a bilayer of α-In2Se3-type In2Te3 (fourfold side up) on α-In2Se3-type In2Te3 (fourfold side down) midway between AbBcA BcAaB and AbBcA CaBbC stacking, sites lettered from the bottom, anions in capitals by rev-vdW-DF2 (remark: not checked against measurements; a layer's own planes slip at some shifts, so it may keep its form only by symmetry; sensitive to the choice of valence shells) => distance from the top atomic plane of the lower layer to the bottom atomic plane of the upper layer 2.921 Å
α-cristobalite SiO2(101) with 4.9 single silanols per nm², C atom (in C6H17HfN2S; bonded to 3 H and C; one of 2 alike) of the adsorbed product of the step O-Hf(NEtMe)3* + H2S → O-Hf(NEtMe)2(SH)* + HNEtMe (earlier: Hf(NEtMe)4 binds at O-H and loses NEtMe as HNEtMe), coverage 0.61 per nm² by r2SCAN+rVV10 (remark: the product may have lower forms) => internuclear distance of the carbon-hydrogen bond 1.09 Å, length of the C–C bond 1.53 Å, z − z(top heavy atom of the adsorbate-free surface) 1.7 Å